{"compound": "rhombohedral Ca3Ir2Ga", "space_group": "R-3c, #167", "system": "substitutional Li on the Ga site, 1 out of 4", "method": "DFT-PBEsol", "average DOS within approximately ±0.4 eV of the Fermi level [states/eV per atom]": 0.477}
{"compound": "tetragonal LaAl4", "space_group": "I4/mmm, #139", "system": "neutral Al-site vacancy (5-fold site), supercell of 25 atoms", "method": "DFT-PBEsol", "average DOS within approximately ±0.4 eV of the Fermi level [states/eV per atom]": 0.467}
{"compound": "tetragonal V12Cr2FeRu", "space_group": "I4/mmm, #139", "method": "DFT (r2SCAN)", "average DOS within approximately ±0.4 eV of the Fermi level [states/eV per atom]": 1.066, "mixing energy relative to V6CrRu and V6CrFe in the P4/mmm structure [meV atom⁻¹]": 1.887}
{"compound": "Hf2Zr4Si3", "space_group": "Amm2", "method": "rev-vdW-DF2", "average DOS within approximately ±0.4 eV of the Fermi level [states/eV per atom]": 0.698}
{"compound": "triclinic SrAg2BiF8", "space_group": "P-1, #2", "method": "hybrid DFT (HSE06)", "average DOS within approximately ±0.4 eV of the Fermi level [states/eV per atom]": 0.387}
{"compound": "orthorhombic ordered KHfBr2.5Cl0.5", "space_group": "Amm2, #38", "method": "DFT (r2SCAN)", "average DOS within approximately ±0.4 eV of the Fermi level [states/eV per atom]": 0.369}
{"compound": "cubic TiNbMoCo", "space_group": "F-43m, #216", "system": "substitutional Ni on the Co site, 1 out of 8", "method": "DFT (r2SCAN)", "average DOS within approximately ±0.4 eV of the Fermi level [states/eV per atom]": 0.572, "spin polarization around the Fermi energy [%]": 22.76}
{"compound": "cubic Mn3AuN", "space_group": "Pm-3m, #221", "method": "DFT (r2SCAN)", "remark": "not the ground state", "average DOS within approximately ±0.4 eV of the Fermi level [states/eV per atom]": 0.255, "spin polarization around the Fermi energy [%]": -16.09, "highest spin magnetic moment among all atomic sites [μ_B]": 3.465}
{"compound": "hexagonal Ti2MoC2Si", "space_group": "P-6m2, #187", "system": "neutral Ti-on-Si antisite defect (next to 6 Mo), supercell of 48 atoms", "method": "DFT (r2SCAN)", "average DOS within approximately ±0.4 eV of the Fermi level [states/eV per atom]": 0.380}
{"compound": "orthorhombic Ru7IrSi8", "space_group": "Fmmm, #69", "system": "neutral Si-site vacancy (next to 2 Ir and 6 Ru), supercell of 32 atoms", "method": "DFT-PBEsol", "remark": "doubtful", "average DOS within approximately ±0.4 eV of the Fermi level [states/eV per atom]": 0.197}
{"compound": "orthorhombic Sr3V2O5H2", "space_group": "Immm, #71", "system": "substitutional N on the O site (site 1 of 3), x_N = 5%", "method": "DFT-PBEsol", "remark": "not the ground state", "average DOS within approximately ±0.4 eV of the Fermi level [states/eV per atom]": 0.384, "spin polarization around the Fermi energy [%]": 39.25, "total spin moment per cell [μ_B]": 10.57, "highest spin magnetic moment among all atomic sites [μ_B]": 1.228}
{"compound": "Sr2Pt2GaAl", "space_group": "C2/c", "system": "neutral Al interstitial, 24-atom cell", "method": "DFT-PBEsol", "average DOS within approximately ±0.4 eV of the Fermi level [states/eV per atom]": 0.552}
{"compound": "hexagonal Ru6Ge2Si", "space_group": "P-62m, #189", "method": "DFT-PBEsol", "average DOS within approximately ±0.4 eV of the Fermi level [states/eV per atom]": 1.181}
{"compound": "tetragonal MgY4Te5", "space_group": "I4/m, #87", "system": "neutral interstitial B, supercell of 30 atoms", "method": "DFT-PBEsol", "average DOS within approximately ±0.4 eV of the Fermi level [states/eV per atom]": 0.437}
{"compound": "cubic PuZn2", "space_group": "Fd-3m, #227", "method": "MS-B86bl", "average DOS within approximately ±0.4 eV of the Fermi level [states/eV per atom]": 1.789, "spin polarization around the Fermi energy [%]": 67.31, "highest spin magnetic moment among all atomic sites [μ_B]": 5.283}
{"compound": "orthorhombic Ti3NbRu3Co", "space_group": "Amm2, #38", "system": "neutral Ru-site vacancy (next to 2 Co, 2 Nb, 4 Ru and 6 Ti), supercell of 32 atoms", "method": "SOGGA", "average DOS within approximately ±0.4 eV of the Fermi level [states/eV per atom]": 0.701, "spin polarization around the Fermi energy [%]": 13.70, "total spin moment per cell [μ_B]": 3.897, "highest spin magnetic moment among all atomic sites [μ_B]": 1.033}